Compound & Symmetry & Case & Functional & Remark & Result \\
\hline
ordered Hf$_{0.5}$Zr$_{0.5}$O$_2$ & P2$_1$, monoclinic & substitutional P impurity at the O site ($\mathrm{P_{O}}$), ordered alloy, Wyckoff position 2a, neighbors: 2 Zr + 1 Hf + 1 O, mean distance 2.21 Å, elemental reservoirs & HSE & an unsure finite-size correction; not checked against measurements & formation energy at the VBM for charge state +5 -6.11 eV \\
outward diffusion of C at the Ir(100) surface & - & 1.7 C atoms/nm², from its most stable site 2.15 to 4.3 Å deep to that up to 2.15 Å deep & RPBE + harmonic transition-state theory on rescaled rev-vdW-DF2 geometries and vibrations & the real surface reconstructs, unlike this one & base-10 logarithm of the rate constant in s⁻¹ at 200 °C -6.0; base-10 logarithm of the rate constant in s⁻¹ at 300 °C -2.7; base-10 logarithm of the rate constant in s⁻¹ at 400 °C -0.4 \\
amorphous In-Ga oxide (In:Ga = 1:2) & - & Ga atom (bonded to 4 O; 3.49 Å from the defect) at interstitial H (charge +1; as a hydroxyl; nearest metals Ga at 2.4 Å, Ga at 2.5 Å, In at 2.6 Å, In at 2.9 Å and In at 3.1 Å) & r²SCAN & such values missed their lab check; a learned potential made the glass & ⁷¹Ga C_Q 14.3 MHz; η (EFG) 0.60 \\
elementary step Rh(CH$_2$CHCH$_2$)(CO)* → Rh(CO)* + CH$_2$CHCH$_2$* on Si-terminated RhSi(011) in the MnP structure (b < a < c setting) & - & - & optB88-vdW//rev-vdW-DF2 & the same calculation in rev-vdW-DF2 missed its lab check; only an estimate, as no saddle converged & transition-state energy relative to the adsorbed reactant 0.44 eV \\